DFT results

2H-WSe2, (Mo_W–P_Se) defect complex, 2H polytype, lattice fixed to experiment, defect charge -1, point group Cs
functional: r2SCAN meta-GGA
average distance between the defect P atom and 2 neighboring W atoms: 2.430 angstrom
total magnetic moment (spin contribution): 0 μB